Crystal  Symmetry  Theory  D$_{calc}$ [g/cm^3]  Formation energy ΔE$_{cp}$ relative to the most competing phases [meV per atom]  E$_{coh}$ [eV/atom]
Li$_{2}$SrCdAs$_{2}$  #164  r2SCAN+rVV10  4.96  39  2.97